DFT results

compound, symmetry, method, result
Mg3NiS4, R-3m, r²SCAN, volume 16.8 Å3/atom
LiNi2Sn, F-43m, r²SCAN, magnetic moment 0.00 μB per atom